Simulation summary

W substituting for Ti at the coincidence interface of C54 TiSi2(001) with Ta-terminated WC-type TaN(0001), one solute atom per 1.38 nm², matched at 7:19 surface cells, rotated by 4.2°, TaN strained by -1.2% and -1.8%, with a the shortest axis and c the longest | r²SCAN (remark: not checked against measurements; an idealized interface, with no sites tried inside the TaN; the host has moments that may be an artifact; the conductor would break within itself first) | free-surface segregation energy from a substitutional site in bulk TiSi2 (negative if bound) (solute on the TaN fracture surface) 2.61 eV